Relaxed structures from a DFT study of these cases:
- H2O adsorbed on a full inhibitor layer of benzotriazole (bound by benzotriazole + OH* → C6H4N3* + H2O; 4.2 per nm²) on amorphous HfO2 with 6.7 OH per nm²
- the reaction C6H4N3* + H2O → benzotriazole + OH* at a full inhibitor layer of benzotriazole (bound by benzotriazole + OH* → C6H4N3* + H2O; 4.2 per nm²) on amorphous HfO2 with 6.7 OH per nm²

They can include metastable forms and reference structures, such as a clean host or a free molecule. Learned potentials proposed many of the starting structures, and made any amorphous part.

A slab (C30H31Hf28N15O59), relaxed in r2SCAN+rVV10 with the first 49 atoms held:
163
Lattice="11.0452 0 0 -0.3012 10.8186 0 0 0 32.5" pbc="T T F"
H 3.936 6.808 6
O 4.147 7.473 6.655
H 0.503 1.544 7.021
H 2.618 3.776 7.005
O 1.034 0.885 7.479
O 1.971 3.436 7.627
H 6.892 8.544 7.691
O 1.544 9.102 7.869
O 9.528 8.735 8.066
Hf 3.057 7.979 8.209
H 4.377 10.627 8.22
O 2.018 6.307 8.3
O 4.565 9.685 8.312
O 6.901 8.257 8.61
Hf -0.088 9.996 8.559
O 10.165 4.413 8.75
Hf 2.333 1.742 8.914
O 4.261 1.958 8.916
Hf 1.026 4.792 8.981
H 6.879 6.044 8.958
O 9.872 0.572 9.287
O 6.962 5.309 9.578
O 7.571 2.533 9.751
Hf 8.725 8.243 9.782
O 1.72 0.124 9.932
Hf 5.617 9.168 10.042
O 1.548 3.061 10.13
Hf 8.717 4.309 10.109
O 3.958 7.954 10.117
Hf 5.618 2.347 10.356
O 9.403 6.454 10.389
O 10.53 9.066 10.431
O 5.564 0.263 10.567
Hf 8.797 1.012 10.78
O 7.66 9.826 10.836
O 0.983 5.385 10.872
O 5.046 4.194 10.951
O 6.887 7.56 10.973
O 9.74 2.813 11.216
Hf 6.206 5.764 11.69
O 1.466 8.172 11.661
Hf 0.733 10.249 11.7
Hf -0.152 6.857 11.828
Hf 0.517 3.438 11.92
O 7.726 4.499 11.956
O 4.279 2.079 12.061
O 6.846 1.814 12.203
Hf 3.387 7.977 12.179
O 5.192 9.052 12.168
O 9.974 0.174 12.249
O 1.028 1.472 12.339
O 4.157 6.139 12.351
O 2.834 10.225 12.591
Hf 5.123 0.316 12.683
O 10.303 5.062 12.654
Hf 7.36 8.706 12.738
Hf 4.027 3.97 12.779
O 9.377 8.101 12.79
O 2.072 4.072 13.185
O 6.711 6.897 13.416
O 6.647 10.446 13.526
Hf 7.425 3.186 13.57
O 5.795 4.357 13.595
O 0.448 9.901 13.695
O 0.398 6.92 13.932
Hf 10.786 1.058 13.962
O -0.02 3.119 14.087
O 8.864 1.766 14.227
O 2.995 8.178 14.228
O 4.407 0.318 14.709
O 3.823 2.994 14.659
O 8.279 4.736 14.742
Hf 10.317 5.1 14.671
Hf 10.156 8.589 14.728
Hf 2.27 10.096 14.695
O 7.905 8.707 14.893
Hf 7.938 0.205 15.105
O 1.61 1.136 15.086
O 6.567 1.884 15.103
Hf 1.844 3.202 15.14
Hf 7.531 6.587 15.211
O 9.61 10.523 15.329
Hf 1.887 6.939 15.437
O 1.095 5.054 15.582
O 9.526 6.814 15.631
O 3.644 5.979 15.707
O 0.932 8.699 15.828
Hf 4.784 1.91 16.007
N 0.054 2.862 16.741
H 6.626 3.725 16.674
N 10.111 3.767 16.686
O 6.363 6.257 16.696
O 5.696 3.646 16.928
O 3.155 3.292 16.988
N 3.025 10.119 16.974
Hf 4.618 5.418 17.219
N 6.87 10.758 17.153
N 3.608 0.528 17.43
H 8.585 8.418 17.465
H 1.122 0.361 17.601
N 9.203 3.595 17.629
N 6.353 0.901 17.66
N 1.744 6.505 17.722
C 10.798 2.022 17.762
H 2.66 3.095 17.793
H 5.432 7.919 17.835
N 2.711 9.29 17.943
H 3.846 8.061 18.029
O 4.637 7.463 18.147
C 0.338 0.822 18.181
C 7.189 9.933 18.191
N 0.555 6.531 18.25
C 8.005 8.802 18.294
C 9.622 2.52 18.362
N 2.626 5.733 18.405
H 7.343 4.171 18.69
C 3.426 0.494 18.777
N 6.161 0.759 18.933
C 2.758 9.995 19.1
C 10.846 0.226 19.299
C 0.609 5.725 19.343
C 6.518 10.452 19.319
N 5.701 5.198 19.416
C 9.105 1.919 19.518
H 3.937 2.453 19.536
N 6.868 4.567 19.511
C 1.928 5.23 19.459
C 8.068 8.2 19.534
H 8.696 7.326 19.648
H -0.096 10.102 19.647
C 3.576 1.462 19.772
C 9.753 0.797 19.986
H 8.237 2.311 20.028
H 9.628 5.651 20.106
C 10.652 5.336 20.237
C 2.503 9.601 20.42
C 2.284 4.395 20.527
H 3.714 6.902 20.569
H 2.179 8.592 20.649
C 6.584 9.826 20.567
H 3.3 4.056 20.671
N 7.472 4.598 20.668
C 5.529 5.724 20.655
C 7.361 8.691 20.652
H 9.38 0.299 20.872
C 3.317 1.074 21.066
C 4.53 6.555 21.182
C -0.043 4.478 21.254
C 1.285 4.029 21.405
C 6.635 5.322 21.444
H 6.042 10.222 21.417
C 2.628 10.571 21.388
H 7.441 8.164 21.595
H 3.426 1.794 21.868
H 10.24 4.123 21.935
H 1.52 3.365 22.228
H 2.419 10.327 22.423
C 4.666 6.922 22.499
C 6.753 5.696 22.791
H 3.921 7.572 22.942
C 5.754 6.492 23.298
H 7.6 5.378 23.386
H 5.801 6.815 24.331

A slab (C30H31Hf28N15O59), relaxed in r2SCAN+rVV10 with the first 49 atoms held:
163
Lattice="11.0452 0 0 -0.3012 10.8186 0 0 0 32.5" pbc="T T F"
H 3.936 6.808 6
O 4.147 7.473 6.655
H 0.503 1.544 7.021
H 2.618 3.776 7.005
O 1.034 0.885 7.479
O 1.971 3.436 7.627
H 6.892 8.544 7.691
O 1.544 9.102 7.869
O 9.528 8.735 8.066
Hf 3.057 7.979 8.209
H 4.377 10.627 8.22
O 2.018 6.307 8.3
O 4.565 9.685 8.312
O 6.901 8.257 8.61
Hf -0.088 9.996 8.559
O 10.165 4.413 8.75
Hf 2.333 1.742 8.914
O 4.261 1.958 8.916
Hf 1.026 4.792 8.981
H 6.879 6.044 8.958
O 9.872 0.572 9.287
O 6.962 5.309 9.578
O 7.571 2.533 9.751
Hf 8.725 8.243 9.782
O 1.72 0.124 9.932
Hf 5.617 9.168 10.042
O 1.548 3.061 10.13
Hf 8.717 4.309 10.109
O 3.958 7.954 10.117
Hf 5.618 2.347 10.356
O 9.403 6.454 10.389
O 10.53 9.066 10.431
O 5.564 0.263 10.567
Hf 8.797 1.012 10.78
O 7.66 9.826 10.836
O 0.983 5.385 10.872
O 5.046 4.194 10.951
O 6.887 7.56 10.973
O 9.74 2.813 11.216
Hf 6.206 5.764 11.69
O 1.466 8.172 11.661
Hf 0.733 10.249 11.7
Hf -0.152 6.857 11.828
Hf 0.517 3.438 11.92
O 7.726 4.499 11.956
O 4.279 2.079 12.061
O 6.846 1.814 12.203
Hf 3.387 7.977 12.179
O 5.192 9.052 12.168
O 9.958 0.189 12.261
O 1.027 1.473 12.341
O 4.174 6.141 12.376
O 2.827 10.197 12.563
Hf 5.173 0.32 12.662
O 10.311 5.066 12.651
O 9.387 8.117 12.745
Hf 7.381 8.701 12.731
Hf 4.034 3.951 12.787
O 2.086 4.041 13.179
O 6.808 6.859 13.403
O 6.667 10.446 13.512
Hf 7.426 3.217 13.59
O 5.786 4.362 13.617
O 0.431 9.914 13.686
Hf 10.782 1.078 13.965
O 0.365 6.958 13.976
O -0.013 3.141 14.106
O 8.861 1.805 14.237
O 2.953 8.139 14.246
O 4.391 0.327 14.623
Hf 2.263 10.103 14.623
O 3.822 3.034 14.74
O 8.259 4.809 14.713
Hf 10.318 5.174 14.662
Hf 10.143 8.598 14.711
O 7.967 8.741 14.859
Hf 7.957 0.215 15.092
O 1.617 1.151 15.093
O 6.538 1.852 15.106
Hf 1.825 3.215 15.145
Hf 7.461 6.653 15.268
O 9.624 10.564 15.333
O 1.18 5.122 15.537
O 9.451 6.841 15.649
Hf 1.91 7.028 15.619
O 5.597 7.908 15.613
H 4.792 7.318 15.741
O 0.85 8.727 15.857
Hf 4.755 1.786 16.01
O 3.759 6.158 16.094
H 5.595 8.528 16.352
N 10.106 3.894 16.586
N 3.189 9.856 16.686
N 0.056 3.022 16.807
H 6.589 3.484 16.892
O 5.637 3.415 17.035
O 6.516 5.853 16.982
O 3.128 3.221 17.091
N 6.945 10.715 17.143
N 3.598 0.197 17.358
N 9.144 3.838 17.48
Hf 4.445 5.043 17.496
H 7.196 5.346 17.462
N 3.034 8.812 17.451
H 9.105 8.787 17.524
N 6.288 0.733 17.626
N 1.569 6.394 17.832
C 10.757 2.344 17.929
H 2.582 3.006 17.86
H 1.234 0.833 18.219
C 7.461 10.05 18.22
C 9.528 2.882 18.372
N 0.415 6.527 18.415
C 8.502 9.126 18.356
N 2.407 5.546 18.473
C 0.348 1.306 18.617
C 3.01 9.278 18.732
C 3.162 10.682 18.671
N 6.168 0.65 18.913
C 6.747 10.52 19.341
N 5.11 5.904 19.424
C 0.447 5.724 19.514
C 8.946 2.455 19.57
N 5.035 4.572 19.645
C 1.715 5.102 19.563
C 8.773 8.686 19.634
C 3.446 0.649 19.829
C 10.814 0.902 19.8
H 3.58 1.722 19.781
H 9.599 8.002 19.774
H 8.019 2.884 19.93
H 2.767 7.541 20.014
C 2.859 8.617 19.96
C 9.623 1.488 20.281
N 5.766 6.569 20.33
H 0.234 0.107 20.372
H 9.521 5.904 20.404
C 10.508 5.462 20.474
C 2.033 4.212 20.6
C 7.008 10.038 20.627
H 3.002 3.739 20.67
C 5.7 4.357 20.802
C 8.028 9.12 20.75
C 2.969 10.81 21.024
C 2.836 9.403 21.089
H 9.219 1.146 21.226
H 5.643 2.216 21.157
C 6.155 5.627 21.24
C 5.967 3.185 21.521
C 1.055 3.969 21.542
C 10.831 4.58 21.482
H 6.433 10.382 21.478
H 8.281 8.726 21.728
H 3.238 0.564 21.944
H 2.712 8.934 22.058
H 10.087 4.33 22.229
H 1.263 3.275 22.348
C 6.896 5.75 22.422
C 6.702 3.329 22.679
H 7.245 6.716 22.764
C 7.159 4.592 23.123
H 6.946 2.452 23.267
H 7.732 4.644 24.041

A slab (C30H29Hf28N15O58), relaxed in r2SCAN+rVV10 with the first 49 atoms held:
160
Lattice="11.0452 0 0 -0.3012 10.8186 0 0 0 32.5" pbc="T T F"
H 3.936 6.808 6
O 4.147 7.473 6.655
H 0.503 1.544 7.021
H 2.618 3.776 7.005
O 1.034 0.885 7.479
O 1.971 3.436 7.627
H 6.892 8.544 7.691
O 1.544 9.102 7.869
O 9.528 8.735 8.066
Hf 3.057 7.979 8.209
H 4.377 10.627 8.22
O 2.018 6.307 8.3
O 4.565 9.685 8.312
O 6.901 8.257 8.61
Hf -0.088 9.996 8.559
O 10.165 4.413 8.75
Hf 2.333 1.742 8.914
O 4.261 1.958 8.916
Hf 1.026 4.792 8.981
H 6.879 6.044 8.958
O 9.872 0.572 9.287
O 6.962 5.309 9.578
O 7.571 2.533 9.751
Hf 8.725 8.243 9.782
O 1.72 0.124 9.932
Hf 5.617 9.168 10.042
O 1.548 3.061 10.13
Hf 8.717 4.309 10.109
O 3.958 7.954 10.117
Hf 5.618 2.347 10.356
O 9.403 6.454 10.389
O 10.53 9.066 10.431
O 5.564 0.263 10.567
Hf 8.797 1.012 10.78
O 7.66 9.826 10.836
O 0.983 5.385 10.872
O 5.046 4.194 10.951
O 6.887 7.56 10.973
O 9.74 2.813 11.216
Hf 6.206 5.764 11.69
O 1.466 8.172 11.661
Hf 0.733 10.249 11.7
Hf -0.152 6.857 11.828
Hf 0.517 3.438 11.92
O 7.726 4.499 11.956
O 4.279 2.079 12.061
O 6.846 1.814 12.203
Hf 3.387 7.977 12.179
O 5.192 9.052 12.168
O 9.961 0.186 12.255
O 1.025 1.47 12.339
O 4.17 6.138 12.36
O 10.309 5.065 12.648
O 2.832 10.212 12.559
Hf 5.157 0.323 12.667
Hf 7.366 8.701 12.74
Hf 4.034 3.959 12.789
O 9.365 8.104 12.778
O 2.084 4.047 13.172
O 6.729 6.883 13.441
O 6.662 10.44 13.524
Hf 7.427 3.199 13.579
O 5.799 4.364 13.604
O 0.432 9.908 13.684
Hf 10.785 1.068 13.963
O 0.382 6.952 13.964
O -0.008 3.132 14.093
O 8.867 1.79 14.24
O 2.97 8.166 14.226
O 4.392 0.372 14.627
Hf 2.276 10.117 14.627
O 3.827 3.032 14.718
O 8.274 4.787 14.72
Hf 10.348 5.147 14.659
Hf 10.158 8.591 14.731
O 7.886 8.683 14.911
Hf 7.945 0.221 15.108
O 1.612 1.147 15.086
O 6.552 1.858 15.079
Hf 1.841 3.211 15.143
Hf 7.518 6.596 15.239
O 9.601 10.532 15.318
O 1.165 5.108 15.533
O 9.482 6.82 15.643
Hf 1.931 7.017 15.574
O 0.864 8.736 15.843
O 3.681 6.047 15.94
Hf 4.797 1.844 16.014
N 10.14 3.837 16.577
N 3.248 9.84 16.657
N 0.116 2.985 16.782
O 5.688 3.635 16.836
H 6.653 3.696 16.886
O 6.31 6.342 16.899
O 3.177 3.212 17.077
N 7.259 0.057 17.181
N 3.699 0.175 17.336
Hf 4.412 5.138 17.411
N 3.089 8.794 17.412
N 9.2 3.762 17.488
H 8.998 8.831 17.558
N 6.351 0.95 17.661
H 6.647 6.724 17.723
N 1.554 6.429 17.794
C 10.854 2.302 17.91
H 2.668 2.98 17.866
H 1.36 0.815 18.163
C 7.425 10.18 18.256
C 9.624 2.819 18.378
N 2.399 5.576 18.423
N 0.408 6.562 18.392
C 8.41 9.195 18.392
C 0.476 1.274 18.582
C 3.278 10.649 18.65
C 3.103 9.247 18.699
N 6.222 0.874 18.948
N 5.166 5.869 19.352
C 6.74 10.692 19.377
C 1.718 5.125 19.517
C 0.452 5.752 19.487
C 9.083 2.39 19.593
N 5.052 4.552 19.604
C 8.653 8.738 19.67
C 3.566 0.605 19.815
C 10.976 0.861 19.778
H 3.692 1.679 19.775
H 9.438 8.007 19.813
C 2.958 8.577 19.923
H 8.159 2.807 19.975
H 2.85 7.503 19.97
N 5.868 6.54 20.228
H 0.419 0.07 20.337
C 9.79 1.433 20.289
H 9.536 5.924 20.401
C 2.044 4.22 20.538
C 10.524 5.483 20.456
H 3.01 3.739 20.585
C 6.97 10.192 20.662
C 5.73 4.347 20.755
C 7.932 9.215 20.786
C 3.094 10.758 21.006
C 2.956 9.352 21.061
H 9.416 1.088 21.244
H 5.604 2.222 21.172
C 6.239 5.611 21.154
C 5.966 3.187 21.507
C 1.077 3.972 21.489
C 10.856 4.591 21.452
H 6.42 10.57 21.515
H 8.16 8.807 21.763
H 3.365 0.506 21.931
H 2.839 8.873 22.026
H 10.12 4.335 22.204
H 1.291 3.264 22.282
C 6.994 5.741 22.328
H 7.374 6.704 22.643
C 6.715 3.337 22.653
C 7.219 4.595 23.06
H 6.932 2.468 23.264
H 7.795 4.653 23.976

A slab (C24H26Hf28N12O59), relaxed in r2SCAN+rVV10 with the first 49 atoms held:
149
Lattice="11.0452 0 0 -0.3012 10.8186 0 0 0 32.5" pbc="T T F"
H 3.936 6.808 6
O 4.147 7.473 6.655
H 0.503 1.544 7.021
H 2.618 3.776 7.005
O 1.034 0.885 7.479
O 1.971 3.436 7.627
H 6.892 8.544 7.691
O 1.544 9.102 7.869
O 9.528 8.735 8.066
Hf 3.057 7.979 8.209
H 4.377 10.627 8.22
O 2.018 6.307 8.3
O 4.565 9.685 8.312
O 6.901 8.257 8.61
Hf -0.088 9.996 8.559
O 10.165 4.413 8.75
Hf 2.333 1.742 8.914
O 4.261 1.958 8.916
Hf 1.026 4.792 8.981
H 6.879 6.044 8.958
O 9.872 0.572 9.287
O 6.962 5.309 9.578
O 7.571 2.533 9.751
Hf 8.725 8.243 9.782
O 1.72 0.124 9.932
Hf 5.617 9.168 10.042
O 1.548 3.061 10.13
Hf 8.717 4.309 10.109
O 3.958 7.954 10.117
Hf 5.618 2.347 10.356
O 9.403 6.454 10.389
O 10.53 9.066 10.431
O 5.564 0.263 10.567
Hf 8.797 1.012 10.78
O 7.66 9.826 10.836
O 0.983 5.385 10.872
O 5.046 4.194 10.951
O 6.887 7.56 10.973
O 9.74 2.813 11.216
Hf 6.206 5.764 11.69
O 1.466 8.172 11.661
Hf 0.733 10.249 11.7
Hf -0.152 6.857 11.828
Hf 0.517 3.438 11.92
O 7.726 4.499 11.956
O 4.279 2.079 12.061
O 6.846 1.814 12.203
Hf 3.387 7.977 12.179
O 5.192 9.052 12.168
O 9.953 0.185 12.259
O 1.019 1.467 12.337
O 4.169 6.135 12.363
O 10.316 5.062 12.644
O 2.833 10.217 12.558
Hf 5.153 0.321 12.667
Hf 7.365 8.704 12.737
Hf 4.043 3.958 12.797
O 9.364 8.1 12.768
O 2.094 4.024 13.177
O 6.724 6.886 13.43
O 6.658 10.446 13.526
Hf 7.43 3.198 13.582
O 5.804 4.364 13.619
O 0.429 9.912 13.68
Hf 10.779 1.07 13.962
O 0.383 6.951 13.959
O -0.007 3.132 14.096
O 8.861 1.792 14.245
O 2.951 8.171 14.22
O 4.393 0.365 14.639
Hf 2.272 10.115 14.622
O 8.297 4.784 14.693
Hf 10.364 5.15 14.655
Hf 10.153 8.593 14.721
O 3.849 3.044 14.754
O 7.892 8.684 14.894
Hf 7.94 0.215 15.109
O 1.609 1.146 15.087
O 6.554 1.871 15.126
Hf 1.846 3.204 15.15
Hf 7.533 6.584 15.216
O 9.597 10.534 15.317
O 1.18 5.103 15.528
O 9.493 6.819 15.64
Hf 1.926 7.024 15.592
O 0.843 8.743 15.84
O 3.689 6.112 15.941
Hf 4.79 1.822 16.045
N 10.131 3.845 16.583
N 3.214 9.808 16.662
N 0.091 2.975 16.784
O 6.335 6.235 16.827
H 6.633 3.604 17.046
O 3.143 3.189 17.09
O 5.669 3.511 17.076
N 6.918 10.727 17.155
N 3.638 0.136 17.355
N 9.143 3.715 17.435
Hf 4.418 5.138 17.389
H 8.834 8.548 17.441
N 2.998 8.758 17.401
N 6.314 0.783 17.668
H 6.663 6.443 17.716
C 10.762 2.215 17.843
N 1.477 6.357 17.8
H 2.608 2.962 17.863
H 1.229 0.683 18.06
C 7.282 9.9 18.174
C 9.51 2.708 18.276
C 8.197 8.845 18.263
N 2.414 5.578 18.377
N 0.337 6.348 18.429
C 0.326 1.12 18.462
C 2.945 9.203 18.688
C 3.146 10.602 18.657
N 6.1 0.584 18.93
O 5.086 5.787 19.134
C 6.544 10.324 19.298
C 8.878 2.174 19.405
C 1.824 5.025 19.468
C 0.496 5.501 19.489
C 8.293 8.206 19.483
C 10.738 0.602 19.571
H 9.007 7.398 19.58
H 7.925 2.559 19.748
H 4.794 6.493 19.714
C 3.402 0.548 19.828
H 3.565 1.617 19.807
H 2.549 7.464 19.932
C 2.715 8.532 19.899
C 9.521 1.139 20.049
H -0.172 10.57 20.081
C 2.309 4.147 20.446
H 3.347 3.834 20.461
C 10.642 5.07 20.47
H 9.608 5.393 20.467
C 6.64 9.66 20.527
C 7.512 8.594 20.595
H 9.07 0.695 20.928
C 2.671 9.299 21.041
C 2.854 10.7 21.005
C 1.407 3.732 21.405
C 0.069 4.179 21.41
H 6.05 9.979 21.377
H 7.617 8.044 21.522
H 3.1 0.442 21.931
H 2.476 8.82 21.994
H 1.73 3.043 22.175
H 10.442 3.801 22.171
